Formula; Space group; Functional; E_mix (ref. Bi2Se2Te and Bi2S2Te, both R3m) [meV per atom]
Bi6Se4S2Te3; Cm; HSE06+D3; 3.736